{"compound": "ordered Na₀.₅Li₀.₅MgBN₂", "space_group": "C222", "method": "RPA@r²SCAN", "LiMgBN₂–NaMgBN₂ mixing energy (I4̄m2 endmembers as reference) [meV atom⁻¹]": -1.787}